Calculated properties

1. orthorhombic Se1 Te3 Zn4 in Cmmm: r2SCAN E_form -0.28 eV per atom
2. trigonal Al3 In1 N3 Sb1 in P3m1: LDA E_form -0.69 eV per atom
3. orthorhombic Ag1 Au6 Li1 in Cmmm: r2SCAN+SOC E_form -0.20 eV per atom
4. tetragonal Sc4 Zr1 in I4/m: rev-vdW-DF2 E_form 0.02 eV per atom
5. SrScPt2Ga2 in P-3m1: HSE06 (remark: doubtful: it includes the strain energy of another functional's geometry) E_form -1.07 eV per atom
6. rhombohedral Ag1 Ba2 Cu1 in R3m: LDA E_form -0.11 eV per atom
7. orthorhombic At2 H4 K1 Li5 in C222: r2SCAN E_form -0.65 eV per atom
8. tetragonal Ca6 K2 La3 Sr1 in I4mm: SOGGA E_form 0.16 eV per atom
9. rhombohedral Al3 As5 In2 in R3m: r2SCAN E_form -0.51 eV per atom
10. LaPdIn2 in Fm-3m: PET-OMAD-S (machine-learned potential) E_form -0.48 eV per atom
11. trigonal Ga4 S3 Te1 in P3m1: PET-MAD-S 1.6+D3(BJ) (machine-learned potential) E_form -0.69 eV per atom
12. tetragonal As1 Ba1 F1 Mg1 in P4/nmm: vdW-DF2 E_form -2.35 eV per atom
13. TiV2Mo in F-43m: PET-OMat-S (machine-learned potential) E_form -0.01 eV per atom
14. tetragonal As2 Ga7 P2 Sb3 in I-4m2: HSE06 (remark: doubtful: it includes the strain energy of another functional's geometry) E_form -0.33 eV per atom
15. trigonal C1 Ga1 Hf1 Ta1 in P-3m1: r2SCAN+SOC E_form -0.73 eV per atom
16. Na5CuO2Te in P4/mmm: PBEsol E_form -1.08 eV per atom
17. RbHgInBr6 in P312: r2SCAN E_form -1.20 eV per atom
18. cubic Cu4 Hf1 Mg1 in F-43m: PBEsol E_form -0.15 eV per atom
19. tetragonal Ag1 Zn2 Zr3 in P4mm: r2SCAN+D3(BJ)-ATM+SOC E_form -0.17 eV per atom
20. rhombohedral Hf1 Mn1 O3 in R-3: SCAN (remark: doubtful: it includes the strain energy of another functional's geometry) E_form -3.08 eV per atom
21. triclinic As2 Nb1 P2 Ta1 in P-1: PBEsol E_form -0.66 eV per atom
22. monoclinic Al1 As1 Ga2 O7 in Cm: SevenNet-0 (machine-learned potential) E_form -1.92 eV per atom
23. monoclinic Ba1 Br4 Ca2 I2 in C2: r2SCAN E_form -2.35 eV per atom
24. tetragonal In1 Na1 Se2 in I-42d: AM05+SOC (remark: doubtful: it includes the strain energy of another functional's geometry) E_form -0.79 eV per atom
25. Ta2AsP in Cm: BEEF-vdW E_form -0.69 eV per atom
26. orthorhombic Ba1 Cu2 S4 V1 in I222: HSE06 E_form -1.11 eV per atom
27. tetragonal Cu2 Nb1 Ti3 in P4/mmm: BEEF-vdW E_form 0.00 eV per atom
28. tetragonal RuO2 (ruthenium(IV) oxide) in P4_2/mnm: PBEsol E_form -1.11 eV per atom [experiment: formation enthalpy = -72 kcal/mol (298 K)]
29. CuAu-ordered copper aluminium diselenide: PBEsol+D3 E_form -0.59 eV per atom
30. monoclinic Al1 La2 Sb1 Te6 in Cm: optB86b-vdW (remark: doubtful: it includes the strain energy of another functional's geometry) E_form -0.80 eV per atom
31. MgSnGe2O4 in I4mm: r2SCAN+rVV10 E_form -1.52 eV per atom
32. tetragonal K5 Li1 O2 Po1 in P4/mmm: r2SCAN+D3(BJ)-ATM E_form -1.28 eV per atom